Computed values

## Ge-O bond cleavage in GeH3-OH by HF in aqueous solution, 3 additional explicit water molecules, 1 M etchant, associative mechanism
ωB97M-V/SMD//B3LYP-D4 results
remark: this method missed its lab check
electronic energy change on forming the reactant complex from the isolated reactants: -23.8 kJ mol⁻¹
electronic energy of the first saddle point (Ge–F bond making with 2 H transfers) relative to the separated-reactant asymptote: 15.6 kJ mol⁻¹
electronic energy change from the separated reactants to the first intermediate (adduct): 15.0 kJ mol⁻¹
ΔE_elec of transition state TS2 (2-fold H transfer) vs. separated reactants: 15.1 kJ mol⁻¹
INT2 (adduct) electronic energy relative to infinitely separated reactants: -42.8 kJ mol⁻¹
E_elec(PC) rel. to isolated reactants: -42.5 kJ mol⁻¹

## clean Cu(111) surface, full inhibitor layer of N,N-dimethylaniline (bound by PhNMe2 → C8H10N* + ½ H2), 1.48 nm² supercell, coverage of 2.0 molecules/nm²
r2SCAN+rVV10 results
remark: this method missed its lab check on layers' densities and losses; the full layer is unfavourable at 200 °C and 100 Pa; this layer may not form
average energy change of the reaction per molecule: -0.29 eV
ΔE for re-adding the most weakly bound molecule to the layer: -0.28 eV

## two-step thermal ALD of Rh on Rh(111), with a [RhCl(CO)2]2 dose followed by a CH3OH dose, doses: 10 Pa for 2 s then 100 Pa for 10 s, with 5 s purges
a mean-field microkinetic model on r2SCAN+rVV10//rev-vdW-DF2 (worse than guessing on published processes) results
remark: this model missed its lab check; the model has no sink for the precursor's carbon, so any that stays limits growth; the slab's lower magnetic state isn't used; no growth of Rh, with solid C favoured; that may be false, as this functional puts deposition too far uphill; not yet steady
net Rh growth per cycle at 100 °C: 0.00 atoms/nm²

## amorphous In-Ga-Zn-O (In:Ga:Zn = 1:1:2), O atom (bonded to 2 In, 1 Ga and 1 Zn; 2.32 Å from the defect) at interstitial H (charge -1; as a hydroxyl; nearest metals Ga at 2.3 Å, Zn at 2.4 Å, Zn at 2.5 Å, Zn at 2.5 Å and In at 3.1 Å)
HSE06 on r2SCAN geometries results
remark: such values missed their lab check; a learned potential made the glass; it may ionize in a larger cell; metals trap two of the electrons, and in HSE06 such forms are almost never as stable as charge +1
NQCC C_Q for ¹⁷O: -3.73 MHz

## α-quartz SiO2 (P3221), defect pair of a carbon dopant on a silicon site and copper in an interstitial position, charge +2, spin 1/2, about C1 symmetry, nucleus: Cu with 3 O at 1.80 to 2.14 Å and 1 Si at 2.61 Å, part of the defect and with the most spin
HSE06 results
remark: transition-metal guests' couplings missed their lab check; the orbital term is left out, and may be large
dipolar ⁶³Cu hyperfine coupling A_dip (A∥ = A_iso + 2A_dip): 269 MHz

## gas-phase dissociation Pd(allyl)F → Pd(allyl) + F
ωB97M-V//ωB97X-D3(BJ) results
remark: not checked against measurements
bond dissociation energy (BDE) at 0 K: 4.32 eV

## amorphous InGaZnO4 (cooled at 3 K/ps), O atom (bonded to 1 In and 2 Zn at 1.89 to 2.09 Å), defect-free, quenched sample 1
HSE06 on r2SCAN geometries results
remark: such values missed their lab check; a learned potential made the glass
NQCC C_Q for ¹⁷O: 3.71 MHz

## O vacancy holding two H in amorphous In-Ga-Zn oxide (In:Ga:Zn = 3:2:1), site mean, E_F set to the CBM, μ values = ½E(O2) and ½E(H2)
r2SCAN results
remark: a learned potential made the glass; not checked against measurements
formation energy of the defect in the +2 charge state: 2.28 eV
formation energy of the defect in the 0 charge state: 4.03 eV

## isolated slab with 6 metal-atom layers built from bulk antipolar Pbca HfO2 in the (001) orientation, Miller indices referred to a 10.0 × 5.2 × 5.0 Å cell, clean surface
PBEsol on r2SCAN+rVV10 geometries results
remark: not checked against measurements
surface energy γ (mean of both faces): 1.77 J/m2
E − E(bulk monoclinic P21/c): 521.2 meV per cation
energy of the uncleaved crystal above the bulk monoclinic phase (space group P21/c): 42.3 meV per cation
abs(E_vac(top face) − E_vac(bottom face)): 0.00 eV

## gaseous Ta(NMe2)4⁺, singlet, cation of: tetrakis(dimethylamido)tantalum
ωB97X-D3(BJ) results
centre-to-ligand Ta–N distance: 1.941 Å
minimum N-Ta-N angle: 108 deg
largest angle subtended at Ta by two N atoms: 111 deg

## the reaction PF* → F* + P* on Al/Ir-terminated IrAl(110)
harmonic transition-state theory on r2SCAN+rVV10//rev-vdW-DF2 results
remark: the same calculation in rev-vdW-DF2 missed its lab check on barriers; the saddle has no imaginary mode on a rigid slab; the saddle is mainly another motion than the bond's breaking
log10 of the backward rate constant in site⁻¹ s⁻¹ at 300 °C and unit coverages: 12.0

## aqueous conversion of [Fe(C2H3O2)(H2O)5]⁺ (octahedral, quintet, ligand bound by 1 carboxyl O) to [Fe(C2H3O2)(H2O)4]⁺ (octahedral, quintet, ligand bound by 2 carboxyl O), balanced by liquid water; ligand, in any protonation state: acetate
LC-ωPBE-D3(BJ)/SMD//B3LYP-D4 with no outer waters results
remark: not checked against measurements
standard Gibbs free energy change at 25 °C: -4.0 kJ mol⁻¹

## diamond cubic Si (Fd-3m), defect pair of a substitutional nitrogen impurity and a substitutional selenium impurity, charge 0, C3v symmetry, atom: the defect's N, with 3 Si as neighbours
r2SCAN results
remark: a nearby empty level may soften the modes too much
on-site IFC along the stiffest principal axis (rest of the lattice fixed): 19.2 eV/Å²
on-site force constant along the intermediate principal axis (all other atoms fixed): 18.8 eV/Å²
on-site force constant along the softest direction (all other atoms fixed): 6.18 eV/Å²

## the gas-phase reaction Se(SiH3)Cl → SeCl + SiH3
a collision-limit estimate on ωB97M(2)//PBE0-D3(BJ) results
remark: not checked against measurements
log10 of the upper limit to the high-pressure-limit rate constant (s⁻¹) at 200 °C: -15.7
log10 of the upper limit to the high-pressure-limit rate constant (s⁻¹) at 300 °C: -10.0
log10 of the upper limit to the high-pressure-limit rate constant (s⁻¹) at 400 °C: -6.0

## amorphous gallium zinc oxide with an atomic Ga:Zn ratio of 1:5, O vacancy holding one H (charge 0; as H on metal; the missing O was bonded to 4 Zn; nearest metals Zn at 1.7 Å, Zn at 2.1 Å, Zn at 2.2 Å, Zn at 2.7 Å and Ga at 3.2 Å)
HSE06 on r2SCAN geometries results
remark: not checked against measurements; a learned potential made the glass; it may ionize in a larger cell; this form is never the stable one in HSE06
RMS field spread σ_B of the whole In, Ga and H EPR hyperfine pattern about its center of gravity: 2.7 mT
rms width of the whole ESR spectrum from In, Ga and H hyperfine coupling with the dominant nucleus omitted: 1.6 mT
PR_spin (fraction of cell, ≈150 atoms): 0.047

## aqueous cleavage of the Si-O bond of Si(CH3)3-OSi(CH3)2(OSi(CH3)3) by OH⁻, 3 additional explicit water molecules, 1 M etchant, associative mechanism
ωB97M-V/SMD//B3LYP-D4 results
remark: this method missed its lab check
Gibbs energy change ΔG for forming the prereaction complex from the separated reactants at 25 °C: 30.5 kJ mol⁻¹
activation free energy from the separated reactants to the first transition state (Si–O bond formation) at 25 °C: 79.5 kJ mol⁻¹
Gibbs energy of the addition intermediate at 25 °C measured from the isolated reactants: 66.6 kJ mol⁻¹
ΔG of TS2 vs. separated reactants (Si–O cleavage, 25 °C): 83.6 kJ mol⁻¹
ΔG_PC relative to isolated reactants (T = 25 °C): 18.6 kJ mol⁻¹

## wurtzite AlN (P63mc), Mg on Al's site next to a vacancy of Al, in its lowest form at each charge
HSE06 results
remark: the spin is unsure; not checked against measurements
minimum principal component of the elastic dipole tensor for q = 0 (positive = expansive): 11.9 eV
middle principal value of the elastic dipole tensor P_ij at q = 0 (positive = expands the crystal): 15.9 eV
P_1 in the 0 charge state (elastic dipole principal values ordered P_1 ≥ P_2 ≥ P_3, positive for dilatation of the crystal): 15.9 eV

## near-interfacial V_O in an amorphous HfO2/InGa3Zn2O8 bilayer, both layers amorphous, d_int = 0.7 Å (in a-InGa3Zn2O8, from interface #2)
TASK results
remark: one site in one model; a metastable level in HSE06; the glass itself may hold the carrier; the same calculation in HSE06 missed its lab check
(+1/0) charge transition level above the VBM of amorphous InGa3Zn2O8: 2.08 eV

## Mg at the Σ5 (210)[001] symmetric tilt grain boundary in fcc Ir, 1.21 solute atoms per nm²
RPBE results
remark: the same calculation in r2SCAN missed its lab check
solute segregation energy from its most stable site in bulk Ir to the most favourable segregation site (negative for exothermic segregation): -0.59 eV

## near-interface H_i at the GaN(0001)/Al2O3 interface, 4.6 Å from interface 2 into the amorphous Al2O3 layer, N-polar GaN(000-1) in contact with a-Al2O3, +1 charge state bonded to 1 O, -1 charge state bonded to 1 Al
HISS results
remark: one site in one model; a metastable level in HSE06; the same calculation in HSE06 missed its lab check
E(0/-1) − E_V, with E_V of GaN: 1.54 eV

## AlMe3 adsorbed on GaN(0001), with three F for every four top Ga atoms, coverage 0.95 per nm², reacted: split into AlC2H6 (on F and Ga) and CH3 (on Ga), 1 Al-C bond opened
r2SCAN+rVV10 results
remark: not checked against measurements; the slab has an unscreened polarization field; counts from the monomer, though the vapour can be largely dimers; other products may be lower
energy of reactive adsorption from the gas phase, negative for exothermic adsorption: -4.74 eV

## initially bare InP(110), after adsorbing 12.2 F per nm², 1.47 nm² cell
r2SCAN+rVV10 results
remark: a rebuilt layer, which a real surface needn't reach
number of cleaved back bonds in the supercell: 7

## tetragonal MoSi2 (I4/mmm), freestanding 0.82-nm-diameter nanowire oriented along the [110] direction, 18 atoms per unit cell, composition Mo6Si12
r2SCAN results
remark: not checked against measurements; magnetic here, unlike the bulk, perhaps spuriously
formation energy per atom relative to the parent bulk crystal at 0 K: 0.865 eV atom⁻¹
excess energy normalized by the nominal surface area at 0 K: 2.13 J/m2

## amorphous In-Zn oxide (In:Zn = 5:1), In atom (bonded to 5 O at 2.07 to 2.23 Å), defect-free, quenched sample 2
r2SCAN results
remark: such values missed their lab check, which had only other elements; a learned potential made the glass
C_Q(¹¹⁵In): 144 MHz
asymmetry parameter η of the electric field gradient tensor: 0.35

## Si–O bond cleavage in Si(OH)F2-OH via acid hydrolysis with H3O⁺ in water, 3 additional explicit water molecules, 1 M etchant, associative mechanism
ωB97M-V/C-PCM//B3LYP-D4 results
remark: this method missed its lab check; probably too high, as the hydronium must stay beside the bond
ΔG_PC relative to isolated reactants (T = 25 °C): 39.9 kJ mol⁻¹

## beta-Si3N4 (P63/m), arsenic dopant on a silicon site, 1E20 defects/cm3 of charge -1, As shifted off its lattice site (interstitial-like, adjacent vacancy), phonon scattering by carriers not included
r2SCAN + T-matrix and Boltzmann transport results
remark: this method missed its lab check on dopants that give free carriers; the defect's scattering is probably a little low; this method makes the pure crystal's conductivity far too high
average phonon-defect scattering rate at 2 THz: 1.2 ns⁻¹
average phonon-defect scattering rate at 3 THz: 12 ns⁻¹
average phonon-defect scattering rate at 4 THz: 80 ns⁻¹
average phonon-defect scattering rate at 6 THz: 160 ns⁻¹
average phonon-defect scattering rate at 8 THz: 170 ns⁻¹
average phonon-defect scattering rate at 12 THz: 140 ns⁻¹

## anatase-type TiO2 doped with 1 Ti-site Mg and 2 O-site F per 8 formula units, lowest-energy configuration in the search, zero-stress geometry, symmetry Cm
r2SCAN+rVV10 results
remark: not checked against measurements
effective coordination number (ECoN) of Mg: 5.8
maximum Mg displacement from the ideal position: 0.02 Å
maximum O displacement from the ideal position: 0.12 Å
maximum F displacement from the ideal position: 0.07 Å

## vapor-phase conversion of MoF5 and BH3 into MoHF4 and BH2F by exchange of ligands
ωB97X-D3(BJ) results
Mo–F bond distance (reacting bond, first reactant): 1.81 Å
BO_Mayer(Mo–F) of the reacting bond in reactant 1: 0.96
q(Mo) (Hirshfeld, reactant 1): 1.08 e
length of the reacting B–H bond in the second reactant: 1.20 Å
BO_Mayer(B–H) of the reacting bond in reactant 2: 0.98
B Hirshfeld charge (reactant 2): 0.18 e

## N on O's site in amorphous In-Ga-Zn oxide (In:Ga:Zn = 3:1:2), at an O site originally bonded to Zn at 1.93 Å, Zn at 1.94 Å, In at 2.05 Å
DD-PBE0 results
remark: a learned potential made the glass; not checked against measurements, and a related check on crystals missed; one site in one model
(+/-) transition level below the conduction band: 0.91 eV
(+/-) transition level above the valence band: 2.07 eV

## nitrogen substituting for oxygen in amorphous indium gallium zinc oxide (In:Ga:Zn = 5:1:6), nearest neighbors of the original O atom: Zn (2.02 Å), In (2.14 Å), Zn (2.24 Å), In (2.36 Å), E_F = E_C, vs. ½N2 and ½O2
HISS results
remark: a learned potential made the glass; not checked against measurements, and a related check on crystals missed; a single hole may be bound too weakly; one site in one model
formation energy of the defect in the 0 charge state: 4.79 eV

## gas-phase dissociative ionization e⁻ + HfCp(OH)2 → HfCp(OH)⁺ + OH + 2 e⁻
PBE0-D3(BJ)//ωB97X-D3(BJ) results
remark: not checked against measurements
thermodynamic energy threshold E_thr at 0 K: 11.39 eV

## 4H-SiC (P63mc), Cd on Si's site, on the hexagonal site of Si, net spin 1 μB at charge -1 and 0 μB at charge -2
DD-r2SCAN results
remark: such values missed their lab check
lattice relaxation energy in charge state -1, starting from the relaxed structure of charge state -2: 0.31 eV
mean number of phonons emitted (Huang–Rhys factor) on relaxing in charge state -1 from the charge -2 geometry: 4.8
effective phonon energy ħΩ in charge state -1, along the -1/-2 configuration coordinate: 56 meV
lattice relaxation energy in charge state -2, starting from the relaxed structure of charge state -1: 0.35 eV
mean number of phonons emitted (Huang–Rhys factor) on relaxing in charge state -2 from the charge -1 geometry: 5.0
effective phonon energy ħΩ in charge state -2, along the -1/-2 configuration coordinate: 61 meV